Relaxed structures from a DFT study of the etch step *In + *OH + HI(g) → *In-I + H2O(g) (HI turning OH into H2O, with its I going to In) on amorphous InGaZnO4 with 6.9 OH per nm²

They can include metastable forms and reference structures, such as a clean host or a free molecule. Learned potentials proposed many of the starting structures, and made any amorphous part.

A slab (Ga12H13IIn12O54Zn12), relaxed in r2SCAN+rVV10 with the first 49 atoms held:
104
Lattice="10.829 0 0 0.3179 10.7511 0 0 0 27.5" pbc="T T F"
H 6.159 1.301 6.038
H 9.985 6.903 6
O 6.706 1.677 6.732
H 1.831 8.44 6.737
O 10.09 6.826 6.95
O 8.868 9.608 7.05
H 6.772 5.285 7.134
O 2.513 8.651 7.381
H 3.297 10.146 7.561
Zn 3.717 7.121 7.902
Zn 6.086 3.032 8.03
O 6.423 4.947 7.963
O 2.601 5.678 8.016
In 7.698 0.346 8.124
Zn 0.766 6.134 8.088
Ga 9.493 8.29 8.071
O 3.888 10.652 8.162
O 5.386 7.717 8.442
O 4.489 2.702 9.114
O 0.259 7.92 9.051
O 1.716 3.176 9.243
Zn 1.709 9.127 9.236
Ga 4.83 9.322 9.173
O 7.258 2.042 9.269
In 2.622 1.39 9.402
H 9.552 5.044 9.396
O 10.501 5.272 9.447
O 6.345 10.305 9.376
O 8.415 7.617 9.45
In 3.377 4.463 9.578
In 6.727 6.307 9.645
O 9.246 10.389 9.787
O 0.994 0.127 9.881
O 3.435 8.629 10.243
In 5.629 1.426 10.6
O 8.09 4.944 10.619
O 4.987 5.459 10.582
Ga 10.218 0.599 10.681
O 9.913 2.411 10.734
Zn 8.079 2.971 10.749
In 10.23 7.105 10.838
In 7.68 9.351 10.783
In 0.573 3.853 10.89
O 3.678 0.929 11.12
O 2.184 5.177 11.183
Zn 4.381 7.154 11.381
O 6.287 7.765 11.385
O 6.467 2.804 11.964
Zn 2.419 8.977 11.968
O 0.567 8.504 11.891
O 6.577 0.081 11.963
O 1.536 2.364 12.197
O 10.409 5.534 12.213
Zn 5.693 4.594 12.268
Ga 8.684 4.976 12.436
O 8.778 8.327 12.396
O 10 0.349 12.526
Ga 2.9 1.222 12.853
O 3.274 7.337 12.894
Ga 7.154 7.558 13.142
Ga 10.256 9.343 13.07
O 8.916 3.28 13.159
O 7.178 5.715 13.197
In 2.274 5.45 13.268
O 2.991 10.152 13.322
In 10.753 2.163 13.522
In 6.492 1.264 13.584
O 4.249 4.653 13.61
O 4.405 1.699 13.893
Zn 4.068 8.606 14.145
O 5.945 8.569 14.124
O 0.981 4.08 14.542
O 1.584 1.336 14.642
Ga 4.751 3.316 14.724
O 1.226 6.639 14.765
O 10.753 9.636 14.832
O 7.382 0.06 15.028
O 6.578 2.952 14.985
Ga 8.367 3.336 14.951
Zn 1.831 10.224 15.017
O 8.252 7.833 15.138
H 1.773 7.3 15.24
O 9.666 2.103 15.444
O 9.093 4.925 15.427
Ga 7.017 9.19 15.497
Ga 10.969 5.392 15.707
O 2.845 8.68 15.697
Zn 9.137 0.357 15.846
In 1.637 2.719 16.153
Zn 10.158 8.411 16.169
O 3.718 3.344 16.275
Ga 8.345 6.366 16.303
H 3.228 8.784 16.574
H 3.886 4.076 16.878
O 10.127 6.691 16.867
O 0.981 4.459 17.162
O 6.32 9 17.163
O 6.875 6.039 17.255
O 9.477 9.862 17.298
H 6.468 6.882 17.502
H 5.995 9.819 17.546
H 8.653 9.697 17.768
I 1.52 0.701 18.043
H 0.528 4.486 18.01
